| formula | space group | case | theory | remark | result |
|---|---|---|---|---|---|
| O-site N dopant in a-Ga₂O₃ | - | O site, originally CN = 3 with r(O–Ga) = 1.83, 1.91, 1.92 Å | HSE06 (relaxed in HSE06) | a learned potential made the glass; not checked against measurements, and a related check on crystals missed; one site in one model | correlation energy U including structural relaxation 0.69 eV |
| Si₃₂P₄O₇₄ supercell representing PSG with Si/P = 8 | - | reaction Si-O + HF → Si-F + H-O of one molecule with one Si-O bond, at one 1.63 Å bond picked for a low product, with the attacked Si bonded to 4 O, and the leaving O to 2 Si at an angle of 156° to the bond, before the molecule comes | r2SCAN+rVV10 | the glass is a bond-switching model | net atomic charge on the attacked Si (Bader) 3.27 e; Bader charge of the leaving oxygen -1.64 e |
| adsorbate-free Rh (111) facet | - | surface Rh atom (bonded to 9 Rh, and to C of the adsorbate; 0.1 Å above the adsorbate-free surface's top heavy atom) beside intact adsorbed HCHO, at a coverage of 1.01/nm² | r2SCAN on r2SCAN+rVV10 geometries | - | ground-state Bader charge of Rh 0.04 e; Bader atomic charge q(Rh) in the core-hole final state, hole charge counted -0.09 e |
| HfO₂(001) (monoclinic, clean surface) | - | ordered monolayer of the thiol C12H26S (R-SH → RS* + H*, R = dodecyl, H* on a surface anion), areal density 2.53 nm⁻², 2-molecule supercell | rev-vdW-DF2 | this kind of calculation missed its lab check; such changes were mostly too negative; includes a rearrangement of the surface | work function shift ΔΦ on coating (vacuum-level step, excluding band bending) -0.76 eV |
| intermediate in the aqueous oxidation of the Ge-Si bond of GeH2(SiH3)-SiH3 (a cluster model of SiGe) by HO2⁻ | - | 6 further explicit waters, etchant at 1 mol/L, multistep oxidation; at this point: with the bond whole | ωB97M-V/SMD//B3LYP-D4 | - | Wiberg bond order between the central Ge and the leaving Si 0.72; net atomic charge of the germanium centre from intrinsic atomic orbitals -0.12 e; IAO atomic charge on the departing Si atom 0.69 e |
| Au₂Be | I4/mmm, #139 | - | r2SCAN + Boltzmann transport with electron-phonon scattering | this method missed its lab check on Hall coefficients for a constant mean free path; the functionals disagree on the Hall coefficient's sign | ordinary Hall coefficient R_0 at 295 K in a weak field parallel to a (negative for electron-like carriers) -0.575 ×10⁻¹⁰ m³/C; initial slope dρ_H/dB of the ordinary Hall resistivity at 295 K for B ∥ c (negative if electron-like) -0.167 ×10⁻¹⁰ m³/C; directional mean of the ordinary Hall coefficient for ω_cτ ≪ 1 at 295 K (R_H < 0 for electrons) -0.439 ×10⁻¹⁰ m³/C; Hall mobility μ_H limited by electron-phonon scattering (T = 295 K, from orientationally averaged quantities) 5.4 cm²/Vs |
| fragmentation of gas-phase AlCl(SH)⁺ to SH⁺ and neutral AlCl | - | - | ωB97M-V//ωB97X-D3(BJ) | not checked against measurements | dissociation energy at 0 K 4.86 eV |
| β-Si₃N₄ | - | Hᵢ–C_Si pair, charge +1, atom: N with 1 C at 1.37 Å and 2 Si at 1.82 Å, 1.4 Å from the defect | PBEsol ΔSCF on r2SCAN geometries | such values missed their lab check | N 1s core-level shift relative to the same site in the perfect crystal 1.90 eV; N 1s XPS chemical shift vs. the mean of all nitrogen sites in the defect-free crystal 2.00 eV |
| gold ad-atom on a free-standing GaTe sheet one layer thick | - | - | HSE06 hybrid DFT | - | stable charge state at midgap Fermi level 0.00 e; maximum stable charge state 1 e; lowest thermodynamically stable charge state -1 e |
| TiN | Fm-3m | free-standing 0.64 nm thick (100) film, 3 atomic layers, with 5.6 O atoms/nm² adsorbed in an ordered layer on the top face, 300 K, current along [011] | PBEsol on rescaled r2SCAN geometries | not checked against measurements; partly reconstructed from the ideal cut | ballistic electrical conductance per unit transverse length 6.39 G₀/nm; ballistic conductance per unit cross-sectional area 0.785 ×10¹⁵ S/m²; ratio of ballistic conductance per cross-sectional area to that of the bulk 0.619; (σ/τ)/(σ/τ)_bulk at equal constant τ 0.498; ballistic conductance relative to the clean film along the same crystal direction 0.656 |
| low-density amorphous InGaZnO₄ (5.24 g/cm³) | - | O atom (bonded to 2 In and 2 Zn; to 1 In and 2 Zn without the defect; 3.11 Å from the defect) at an O vacancy (charge 0; the missing O was bonded to 3 In and 1 Zn; nearest metals In at 1.5 Å, In at 2.0 Å, Zn at 2.8 Å, In at 2.8 Å and In at 3.3 Å) | r2SCAN meta-GGA | such values missed their lab check; a learned potential made the glass | electric quadrupole coupling constant C_Q of the O-17 nucleus 1.18 MHz; electric-field-gradient (EFG) asymmetry η 0.32 |
| amorphous SiO₂ surface with an OH density of 4.1 nm⁻² | - | reaction [C8H11O2Si]* + Ru(tmm)(CO)3 → [C8H11O2Si]Ru(tmm)(CO)2* + CO (Ru(tmm)(CO)3 = tricarbonyl(trimethylenemethane)ruthenium) at a full inhibitor layer of trimethoxy(phenyl)silane (bound by SiPh(OMe)3 + H* → SiC8H11O2* + CH4O; 2.1 per nm²), less one molecule per cell,, 1.45 nm² surface unit cell, gas-phase pressure of 10 Pa | transition-state theory on r2SCAN+rVV10 | not checked against measurements; an unconfirmed saddle; one patch of a glass that a learned potential made; the reference layer relaxed to a lower form; the separated products may be too high; the slab has a lower form; with estimated vibrations | log10 of the net rate per site in s⁻¹ at 150 °C, ignoring competing reactions -21.6; log10 of the net rate per site in s⁻¹ at 250 °C, ignoring competing reactions -17.8; log10 of the net rate per site in s⁻¹ at 350 °C, ignoring competing reactions -15.2 |
| α-Al₂O₃ | R3̄c, #167 | point defect Cuᵢ, q = +3, S = 1, approximate S₆ symmetry | DD-PBE0 on HSE06 geometries | - | net unpaired spin on all aluminum atoms combined -0.01 electrons; net unpaired spin on all copper atoms combined 1.04 electrons; net unpaired spin on all oxygen atoms combined 0.97 electrons |
| CF on H-terminated Si₀.₅Ge₀.₅(100)-(2×1), with one H per dimer atom | - | coverage 0.82 per nm², reacted: CHF (with H from the surface, on Ge and Si) | rev-vdW-DF2//r2SCAN+rVV10 | not checked against measurements; one random arrangement of the alloy | reactive chemisorption energy, gas-phase reference (negative = exothermic) -3.87 eV |
| pristine RuAl (110) facet | - | surface Al atom (bonded to 6 Ru and 3 Al, and to O of the adsorbate; level with the adsorbate-free surface's top heavy atom) beside reacted HCOOH (split into CHO2 (on Al and Ru) and H (on Ru)), at a coverage of 1.00/nm² | RPBE ΔSCF on r2SCAN+rVV10 geometries | its lab check passed, but had no case like this; its calibration, in a metal, may not carry over; other products may be lower | Al 2p3/2 BE (vs. E_F, one-point calibration to experiment) 72.40 eV |
| (2×1)-reconstructed Si(100) surface with each dimer atom capped by one H | - | C atom (in C8H11O2Si; bonded to H and 2 C; one of 5 alike) of the adsorbed product of the step Si-H* + SiPh(OMe)3 → Si-SiPh(OMe)2* + MeOH, at a coverage of 0.85/nm² | r2SCAN+rVV10 | the product may have lower forms | C–H bond length 1.08 Å; lower end of the C–C bond-length range 1.39 Å; maximum bond distance r_max(C–C) 1.40 Å; Δz above the uppermost heavy atom of the adsorbate-free surface 4.0 Å |
| CH₃OH(ads) → CH₃O(ads) + H(ads) on Al-terminated θ-phase CuAl₂(001) | - | - | harmonic transition-state theory on optB88-vdW//rev-vdW-DF2 | the same calculation in rev-vdW-DF2 missed its lab check on barriers | base-10 logarithm of the forward reaction rate constant in s⁻¹ at 200 °C 11.4; base-10 logarithm of the forward reaction rate constant in s⁻¹ at 300 °C 11.7; base-10 logarithm of the forward reaction rate constant in s⁻¹ at 400 °C 11.9; 300 °C reverse rate constant per site at unit coverages, log10(k/s⁻¹) 1.2; common logarithm of the reaction probability per molecule striking the surface from the gas at 300 °C 0.0 |
| the reaction SiCl3F* → SiCl2F* + Cl* on Si-terminated C49-TiSi2(021) (axes a < c < b) | - | - | harmonic transition-state theory on optB88-vdW//rev-vdW-DF2 | the same calculation in rev-vdW-DF2 missed its lab check on barriers; the saddle is mainly another motion than the bond's breaking | base-10 logarithm of the forward reaction rate constant in s⁻¹ at 200 °C 6.5; base-10 logarithm of the forward reaction rate constant in s⁻¹ at 300 °C 7.5; base-10 logarithm of the forward reaction rate constant in s⁻¹ at 400 °C 8.2; 300 °C reverse rate constant per site at unit coverages, log10(k/s⁻¹) -1.6; common logarithm of the reaction probability per molecule striking the surface from the gas at 300 °C -5.1 |
| bismuth-doped silicon (Fd-3m) with a substitutional dopant concentration of 7.7×10²⁰ cm⁻³ (1.56 at.%) | - | regularly spaced neutral dopants, constrained to the pristine r2SCAN cell, no SO coupling | TASK on r2SCAN geometries | not checked against measurements; the mass is rough, as the band is strongly mixed | band velocity at E_F normalised to the undoped value after correction for band folding by the dopant array 0.98 |
| hexagonal GaN | - | Fᵢ–v_Ga pair, charge -1, spin 1/2, about C1 symmetry, nucleus: Ga with 4 N at 1.93 to 1.95 Å, 1.93 Å from the atom with the most spin | DD-PBE0 on HSE06 geometries | - | atomic spin population (Voronoi partitioning) -0.002 electrons |
| CCHCHO* dissociation to CCHCO* + H* at the (111) surface of copper | - | - | harmonic transition-state theory on rev-vdW-DF2 | this method missed its lab check on barriers | base-10 logarithm of the forward reaction rate constant in s⁻¹ at 200 °C 2.8; base-10 logarithm of the forward reaction rate constant in s⁻¹ at 300 °C 4.6; base-10 logarithm of the forward reaction rate constant in s⁻¹ at 400 °C 5.9; 300 °C reverse rate constant per site at unit coverages, log10(k/s⁻¹) 9.7 |
| surface decomposition of MoO₂Cl₂* to MoO₂Cl* + Cl* on the Si termination of Mo₃Si(110) | - | - | rev-vdW-DF2 | this method puts whole depositions too far uphill | reaction energy with each species adsorbed separately -0.13 eV |
| rutile-type TiO₂ with 1 Mg on the Ti sublattice and 2 F on the O sublattice per 16-formula-unit cell | - | lowest in energy of the arrangements tried, relaxed to σ_ij = 0, C2/m space group | HSE06 on r2SCAN+rVV10 geometries | not checked against measurements | computed VBM–CBM gap 3.54 eV |
| NH₂/H-terminated AlN(101̄0) (one NH₂ on each surface Al, one H on each surface N) | - | band of the rock of CH3 bonded to N (mixed with the rock of CH3 bonded to C; the highest in wavenumber of 3 such; 3 modes per cell) at the reacting site after the step N-H* + Hf(NEtMe)4 → N-Hf(NEtMe)3* + HNEtMe, simulation cell of 0.9 nm² | DFT (PBEsol) | not checked against measurements; the product may have lower forms; rough, from few k-points | sum of the two in-plane components of the infrared intensity per cell 240 km/mol |
| reaction Mo(CH2CHCH2)Cp(CO)2* → Mo(cyclo[CCHCHCHCH])(CH2CHCH2)(CO)2* + H* on Mo(321) | - | - | harmonic transition-state theory on rev-vdW-DF2 | this method missed its lab check on barriers; a lower path, on which other bonds change too, may exist; the barrier may be far too high, as the path may not begin at the reactant's lowest pose | base-10 logarithm of the forward reaction rate constant in s⁻¹ at 200 °C -9.4; base-10 logarithm of the forward reaction rate constant in s⁻¹ at 300 °C -5.3; base-10 logarithm of the forward reaction rate constant in s⁻¹ at 400 °C -2.3; 300 °C reverse rate constant per site at unit coverages, log10(k/s⁻¹) -14.9; common logarithm of the reaction probability per molecule striking the surface from the gas at 300 °C 0.0 |
| Ni at the Σ3 (111)[1-10] symmetric tilt grain boundary in bcc W | - | interstitial, 5.75 solute atoms per nm² | PBEsol with spin–orbit coupling + Landauer transport | the same calculation in r2SCAN missed its lab check on pure metals' clean boundaries; may not be converged | increase in resistance-area product over the clean boundary -0.42 fΩ m²; specific resistance 1.03 fΩ m²; R̄ 44.8 %; area-normalised Landauer conductance, G/A 0.4368 ×10¹⁵ S/m² |
| gas-phase DI channel e⁻ + AsOBr → 2e⁻ + AsBr⁺ + O | - | - | CCSD(T)//ωB97X-D3(BJ) | not checked against measurements | thermodynamic threshold (T = 0 K) 13.90 eV |
| carbon-doped oxide (SiCOH) with two CH3 for every three Si (amorphous Si₂₇C₁₈O₄₅H₅₄ model) | - | one CO molecule, at the minimum-energy site of one simulation cell, centre 2.99 Å from the closest atom of the guest-free glass, closest contact C···H = 2.83 Å | r2SCAN+rVV10 | not checked against measurements; the glass is a bond-switching model | incorporation energy E_inc (free-gas reference, negative means bound) -0.31 eV; zero-point energy (ZPE) contribution to the energy of solution 0.03 eV |
| gaseous FeI(CO)2⁺ | - | quintet, cation of: dicarbonyliodoiron | ωB97X-D3(BJ) | - | stockholder (Hirshfeld) charge on Fe 0.45 e; stockholder (Hirshfeld) charge on I 0.02 e; Hirshfeld partial charge on each coordinated CO 0.26 e; Hirshfeld spin density on Fe 3.51; Hirshfeld spin density on I 0.37; Hirshfeld spin density on each carbonyl ligand 0.06 |
| Chevrel-phase TlMo₆S₈ | - | r2SCAN-optimized geometry | HSE06 hybrid DFT | - | resistivity–mean free path product for transport along a, constant-λ approximation 39.1 ×10⁻¹⁶ Ω m²; product of bulk resistivity and electron mean free path for current along c, with constant mean free path 38.7 ×10⁻¹⁶ Ω m²; ρ_0λ from the directionally averaged conductivity in the constant-mean-free-path approximation 39.0 ×10⁻¹⁶ Ω m² |
| a-AlOF | - | reaction Al* + pyridine(g) → Al(py)* (py = pyridine) at a top Al atom (originally bonded to 4 F and 2 O), 1.39 nm² supercell with the surface rebuilt | rev-vdW-DF2//r2SCAN+rVV10 | not checked against measurements; a state may be metastable; one site of one small amorphous model | ligand-uptake reaction energy -1.34 eV |
| sodium substituting for barium at the 180-degree domain wall on (100) in tetragonal BaTiO₃ | - | pseudomorphic to SrTiO₃, q = -1, defect coordinates (0, 0, 0) referred to the non-polar parent structure, defect coverage of one per 65 Å² of wall, planar wall displacement | LDA on r2SCAN+rVV10 geometries | not checked against measurements; the defect partly reverses its neighbours; uncorrected for its images' field, which can attract the wall; may not be converged with the cell's length | activation energy of the single wall step that crosses the defect, taken in the easier direction 0.376 eV; domain-wall step barrier through the defect, harder direction 0.431 eV; E_a for domain-wall motion past the defect (overall, easy direction) 0.432 eV; maximum cumulative energy rise as the domain wall passes the defect, harder direction 0.433 eV |